| compound | space group | system | method | remark | result | expt. |
|---|---|---|---|---|---|---|
| trigonal Sc2YN3 | P-3m1 | -4.5% biaxial strain parallel to (0001) | r2SCAN | - | density of states within about 0.2 eV of the Fermi level 0.015 states/eV per atom | - |
| tetragonal Al5CuMoW | P4/mmm | +0.8% biaxial strain parallel to (001) | PBE | doubtful | density of states within about 0.2 eV of the Fermi level 0.133 states/eV per atom; mean in-plane stress, positive in tension 2.767 GPa | - |
| α-tungsten monoboride | - | - | LDA | - | density of states within about 0.2 eV of the Fermi level 0.300 states/eV per atom | - |
| FePtPdNi | Pmmm | at 4 GPa | PBE | - | density of states within about 0.2 eV of the Fermi level 0.865 states/eV per atom; mean Fermi velocity 3.004 10⁵ m/s; spin polarisation near the Fermi level -58.54 %; largest spin moment on one atom 3.160 μB | - |
| orthorhombic Pb2CGe | Pmn2_1 | - | PBE+D3 | - | density of states within about 0.2 eV of the Fermi level 0.139 states/eV per atom | - |
| cubic platinum monogermanide | F-43m | external pressure of 4 GPa | PBEsol | - | density of states within about 0.2 eV of the Fermi level 0.413 states/eV per atom; mean Fermi velocity 9.676 10⁵ m/s; elastic constant C11 129.1 GPa; elastic constant C12 137.6 GPa; elastic constant C44 -10.77 GPa | - |
| TaNbN2 | P3m1 | - | LAK | - | density of states within about 0.2 eV of the Fermi level 0.219 states/eV per atom | - |
| monoclinic Al5Ni2CoPt2 | C2/m | [010] axis strained by +1.6%, remaining dimensions unchanged | WC | - | density of states within about 0.2 eV of the Fermi level 0.429 states/eV per atom | - |
| orthorhombic AlCuRu2 | Pmn2_1 | +4.5% biaxial strain parallel to (001) | WC | - | density of states within about 0.2 eV of the Fermi level 0.859 states/eV per atom | - |
| monoclinic CuCo | C2/m | - | LDA | - | density of states within about 0.2 eV of the Fermi level 0.942 states/eV per atom; mean Fermi velocity 2.785 10⁵ m/s; spin polarisation near the Fermi level -61.55 %; largest spin moment on one atom 1.488 μB | - |
| hexagonal ZrWS2Te2 | P-6m2 | +1% biaxial strain parallel to (0001) | PBE | - | density of states within about 0.2 eV of the Fermi level 0.493 states/eV per atom | - |
| tetragonal Ni3Pt3CoMn | P-4m2 | (001) biaxial strain, ε_∥ = -2.25%, ε_⊥ = 0 | r2SCAN | - | density of states within about 0.2 eV of the Fermi level 1.148 states/eV per atom; spin polarisation near the Fermi level 16.88 %; largest spin moment on one atom 3.475 μB | - |
| Heusler MnRh2Ge | Fm-3m | - | PBEsol | - | density of states within about 0.2 eV of the Fermi level 0.519 states/eV per atom; mean Fermi velocity 3.793 10⁵ m/s; spin polarisation near the Fermi level 7.81 %; largest spin moment on one atom 3.588 μB | - |
| orthorhombic Cr2PBr2I | Pmm2 | - | r2SCAN+rVV10 | - | density of states within about 0.2 eV of the Fermi level 0.263 states/eV per atom; spin polarisation near the Fermi level 100 %; largest spin moment on one atom 3.418 μB | - |
| W3Mo2 | Fmmm | -1% biaxial strain in the (001) plane | PBEsol | - | density of states within about 0.2 eV of the Fermi level 0.539 states/eV per atom; mean in-plane stress, positive in tension -5.462 GPa | - |
| monoclinic GaBNP | Cm | fixed AlBNP cell | PBEsol | - | density of states within about 0.2 eV of the Fermi level 0.134 states/eV per atom | - |
| tetragonal ordered Ta0.75Nb0.25C | I4/mmm | ε_[100] = -1.5%, uniaxial | optB88-vdW | - | density of states within about 0.2 eV of the Fermi level 0.315 states/eV per atom | - |
| Pt2Si3C3Sn2 | P3m1 | +2.4% biaxial strain in the (11-20) plane, other dimensions held | r2SCAN | - | density of states within about 0.2 eV of the Fermi level 0.285 states/eV per atom | - |
| monoclinic ZrCu | Cm | - | r2SCAN | - | density of states within about 0.2 eV of the Fermi level 0.881 states/eV per atom | - |
| cubic ordered Hf0.5Zr0.5 | Pm-3m | - | LDA | - | density of states within about 0.2 eV of the Fermi level 1.602 states/eV per atom; mean Fermi velocity 4.326 10⁵ m/s; energy relative to the P-6m2 structure 95.27 meV/atom | - |
| tetragonal NiTaHfSi2 | I-4m2 | - | LDA | - | density of states within about 0.2 eV of the Fermi level 0.873 states/eV per atom | - |
| Ta4NbC5 | I4/mmm | at 8 GPa | PBE | - | density of states within about 0.2 eV of the Fermi level 0.315 states/eV per atom | - |
| FePd | Pm-3m | - | r2SCAN+rVV10 | not the ground state | density of states within about 0.2 eV of the Fermi level 1.062 states/eV per atom; mean Fermi velocity 3.315 10⁵ m/s; spin polarisation near the Fermi level -76.07 %; largest spin moment on one atom 3.317 μB | FePd (CuAuI type, P4/mmm): ordered moment 2.85 μB (for Fe) |
| monoclinic NiTa3Si4 | Pm | - | PBEsol | - | density of states within about 0.2 eV of the Fermi level 0.437 states/eV per atom | - |